With PBEsol on r2SCAN+rVV10 geometries, we obtain for Pca21-Hf₀.₅Zr₀.₅O₂ (bulk) (ordered alloy, at -1% biaxial strain in its (111) plane) (remark: not checked against measurements) an optical permittivity normal to (111) of 5.3.